- CH3CNCH + O → CH2CNCH + OH reaction with all species adsorbed on Ir(111): rev-vdW-DF2 (remark: this method missed its lab check) activation barrier from the separately adsorbed reactants 1.12 eV
- non-crystalline In–Ga–Zn oxide with [In]:[Ga]:[Zn] = 2:2:1, O atom (bonded to 1 In and 2 Ga; 3.83 Å from the defect) at interstitial H (charge +1; as a hydroxyl; nearest metals Ga at 2.3 Å, Ga at 2.5 Å, Zn at 2.6 Å, In at 2.7 Å and Zn at 3.2 Å): HSE06 on r2SCAN geometries (remark: such values missed their lab check; a learned potential made the glass) quadrupole coupling C_Q of ¹⁷O 4.11 MHz
- P21/c HfO2 doped with 6.25% Ce on cation sites, the dopants filling adjacent cation planes in turn perpendicular to the b axis of the polar phase, Hf30Ce2O64 supercell, cell shape and volume relaxed to zero stress: DFT (LDA) (remark: not checked against measurements) mean optical permittivity 5.15
- Sr2PbGe2 (Cmmm), r2SCAN structure, axes a < c < b: hybrid DFT (HSE06) ballistic conductance per area (across the (001) plane) 0.282 ×10¹⁵ S/m², ballistic conductance per area (across the (100) plane) 0.316 ×10¹⁵ S/m², ballistic conductance per area (across the (010) plane) 0.252 ×10¹⁵ S/m², ballistic conductance per area (across the (110) plane) 0.325 ×10¹⁵ S/m², ballistic conductance per area (across the (101) plane) 0.345 ×10¹⁵ S/m², ballistic conductance per area (across the (011) plane) 0.295 ×10¹⁵ S/m²